When LiHgPO4 (space group P-421m) (at 300 K) is calculated with r2SCAN+rVV10, the a-axis phonon thermal conductivity κph is 5.6 W/mK, the lattice contribution to the b-axis thermal conductivity is 5.6 W/mK and the κ_lat (c axis) is 1.9 W/mK.
When Cs3Fe2Br9 (space group P63/mmc) (at 300 K) is calculated with r2SCAN+U+rVV10, the lattice thermal conductivity κL is 0.45 W/mK, the lattice thermal conductivity κ_pure of isotopically pure material is 0.45 W/mK, the κL at 100 nm grain size is 0.39 W/mK, the thermal diffusivity of the lattice is 0.36 mm²/s, the constant-volume heat capacity is 1.24 MJ/(m³ K) and the heat-capacity-weighted phonon–phonon linewidth in per cent of frequency is 5.4.
When tetragonal BeCN2 (space group I-4m2, #119) (at T = 600 K) is calculated with r2SCAN meta-GGA, the a-axis phonon thermal conductivity κph is 23 W/mK, the lattice contribution to the b-axis thermal conductivity is 23 W/mK and the κ_lat (c axis) is 20 W/mK.
We ran r2SCAN meta-GGA on langasite-type Ba3Ga3O14Si2Ta (at T = 600 K) and found that its a-axis phonon thermal conductivity κph is 1.5 W/mK, its lattice contribution to the b-axis thermal conductivity is 1.5 W/mK and its κ_lat (c axis) is 2.0 W/mK.